Computed values

An O atom (bonded to 1 In and 2 Ga; 2.53 Å from the defect) at interstitial H (charge -1; as H on metal; nearest metals In at 1.9 Å, In at 2.1 Å, Ga at 3.1 Å, Ga at 3.1 Å and Zn at 3.4 Å) in underdense amorphous InGaZnO4 of density 5.24 g/cm³ was studied in DFT (r2SCAN) (remark: not checked against measurements; a learned potential made the glass; usually not the lowest form at this charge; without the cell's charged background, about 0.2 eV higher per unit of positive charge; with the core hole its sign may differ), where its initial-state contribution to the O 1s binding energy shift from the average over O atoms in the defect-free film equals -0.02 eV and its initial-state O 1s core-level binding energy shift relative to the same atom in the defect-free structure equals -0.18 eV.
The band of the wag of CH2 bonded to C and Si (mixed with the rock of CH3 bonded to C; one mode per cell) at the reacting site after the step O-H* + Si(nPr)(OMe)3 → O-Si(nPr)(OMe)2* + MeOH on amorphous SiO2 with 4.1 OH per nm² (1.5 nm² cell) was studied in DFT (PBEsol) (remark: not checked against measurements; one small patch, and a learned potential made the glass; the product may have lower forms; rough, from few k-points), where its IR intensity per cell summed over both in-plane directions equals 26 km/mol.